Ni₂AsPO₈ [No. 44] by LDA (remark: doubtful: it includes the strain energy of another functional's geometry) -> ΔE_mix vs. I41md NiAsO₄ and I41md NiPO₄ 3.524 meV/atom